GW (G₀W₀@PBEsol) gives AgH4C2N3Se2 (P21/c) a computed lowest direct bandgap of 3.283 eV.
DFT (PBEsol) gives CaCoF5 (C2/m) a net spin moment of 0.00 μB per atom.
r2SCAN meta-GGA predicts that HfPdAu (I4mm) (on the lattice of HfPdCu) has a B0 of 276 GPa.
DFT-LDA gives CuIn2AlO5 (P3m1) a density of states within about 0.2 eV of the Fermi energy of 0.260 states/eV per atom.
DFT (PBEsol) predicts that Li5PO (P4/mmm) (remark: doubtful) has an average high-frequency dielectric constant of 5.575 and a direction-averaged n(0) of 2.361.
DFT-LDA predicts that 4Hb-TaS2 has a density of states within about 0.4 eV of the Fermi energy of 0.524 states/eV per atom.
DFT (PBEsol) predicts that Au2AgIn2Sn (R3m) (-3.6% biaxial strain in the (0001) plane) has a volume per atom of 22.0 Å3/atom.
r2SCAN meta-GGA predicts that NaRuBiSbO6 (R3) (+1.2% biaxial strain in the (0001) plane) has an a of 5.495 Å, a unit-cell parameter c of 15.22 Å, a crystal density of 6.891 g/cm³, a mean distance to the closest neighbouring atom of 2.081 Å, a shortest bond length from Na to its first coordination sphere of 2.264 Å and a longest Na–X distance (X = first-shell neighbor) of 2.264 Å.
r2SCAN meta-GGA predicts that Ag6Co (R-3) has a spin polarisation of the electronic states near the Fermi level of -15.07 %, a G_Hill of 31.04 GPa, a Hill Young's modulus EH of 84.97 GPa, a C11 of 159.8 GPa, a C12 of 86.09 GPa and a C13 of 76.65 GPa.
HSE06@PBE gives HfOS (P213) a computed lowest direct bandgap of 4.864 eV.
BEEF-vdW predicts that Pd3CoPtNi5 (Pm) (+3% biaxial strain in the (001) plane, other dimensions held) has a net spin moment of 0.67 μB per atom.
HSE06 hybrid DFT predicts that KNaSr2Cl6 (R3) (+1.5% uniaxial strain along [11-20]) (remark: doubtful) has a harmonic mean of the directional hole effective masses of 1.672 m_0.
optB88-vdW gives SnReSSe3 (Pm) a net spin moment of 0.16 μB per atom.
r2SCAN meta-GGA predicts that SnCd4S3Se2 (R3m) has a me* of 0.21 m_0.
DFT (PBEsol) gives MgPbSSe (P-6m2) (+1.6% biaxial strain in the (0001) plane, other dimensions held) (remark: doubtful) a static dielectric constant ε0 of 40.4.
r2SCAN meta-GGA gives Ce2Ir3PdSi4 (P-4m2) (at 2.5 GPa) (remark: doubtful) a volume per atom of 17.1 Å3/atom.
HSE06 hybrid DFT gives ZrIr7 (Fm-3m) (+2% uniaxial strain along [110]) a density of states within about 0.2 eV of the Fermi energy of 0.449 states/eV per atom.
TM gives SrNi2SiGe (I4mm) a volume per atom of 16.7 Å3/atom.
r2SCAN meta-GGA predicts that D019 WCo3 (P63/mmc) (+2.4% biaxial strain in the (0001) plane) has a net spin moment of 0.42 μB per atom.
DFT-LDA gives PdGeSe4 (P2/m) a density of states within about 0.2 eV of the Fermi energy of 0.233 states/eV per atom.
r2SCAN+rVV10 gives Hf4Ni3Zn (P4/mmm) an E_f of -0.34 eV per atom.
HSE06 hybrid DFT gives Cs2BaPb2Te4 (C2/m) (+3.6% shear strain between [001] and [010]) a me* of 0.30 m_0.
r2SCAN+SOC predicts that RuPd3Ir2Si3 (Cm) has a computed energy gap of 0.00 eV.
PET-MAD-S 1.6 (machine-learned potential) predicts that W6NiGa (Pm-3) (+3.6% biaxial strain in the (110) plane, other dimensions held) has a strain-induced change in total energy of 64.28 meV/atom and a half-trace of the in-plane stress tensor (compression negative) of 18.26 GPa.